| compound | space group | theory | bulk elastic modulus [GPa] |
|---|---|---|---|
| rhombohedral Y3Mn2Sb3O14 | R-3m | r2SCAN+U | 174 |